Calculated properties

## Na3ScO3 (space group Pm-3m, No. 221)
PET-OMAD-S (machine-learned potential) results
bulk modulus: 95 GPa

## CaF2 (space group Fm-3m)
PBEsol results
mean lattice thermal conductivity at 300 K: 9.531 W/(m K)
mean lattice thermal conductivity at 300 K with a single isotope of each element: 9.578 W/(m K)
lab value: thermal conductivity = 10 W/(m K) (cubic)

## VCr3SeS5 (space group P1, No. 1)
HISS results
remark: not the ground state
calculated band gap: 1.6 eV

## Au2CrO2 (space group P-3m1, No. 164), ε_biax = +1% in the (0001) plane
r2SCAN results
remark: doubtful: the k-mesh, or the interpolation on it, may be too coarse
net magnetic moment: 0.5 μB per atom

## Ni8AgAu (space group P2/m, No. 10)
PBEsol results
calculated band gap: 0.0 eV

## YScC (space group P2/m, No. 10)
LDA (VWN) results
calculated band gap: 0.0 eV

## Mg2Pd3Sb (space group P-3m1), +2.4% biaxial strain in the (0001) plane
HSE06 results
lowest optical phonon at the zone centre (negative if imaginary): 61.73 cm⁻¹

## HfV3P2 (space group I4mm, No. 107), ε_biax = +0.75% in the (110) plane
PBEsol+DMFT results
largest lasting moment of a d shell in the paramagnet: 0.592 μB
largest instantaneous moment of a d shell: 1.985 μB
mass enhancement of the quasiparticles: 1.337

## ZrIr2Ga (space group P4/mmm)
vdW-DF2 results
remark: doubtful
mean Fermi velocity: 5.260 10⁵ m/s

## MoTi (space group Pm-3m, No. 221)
HSE06 results
formation energy: 0.1 eV per atom

## In5Al2P4As3 (space group R3m)
PET-OMAD-S (machine-learned potential) results
remark: without LO-TO splitting
highest zone-center phonon frequency: 425 cm⁻¹

## YAgSeTe (space group R-3m, No. 166)
PET-OMat-S (machine-learned potential) results
elastic constant C44: 19.17 GPa
Poisson's ratio (Hill average): 0.371
longitudinal speed of sound in a polycrystal: 3.389 km/s
transverse speed of sound in a polycrystal: 1.532 km/s
elastic Debye temperature: 170.3 K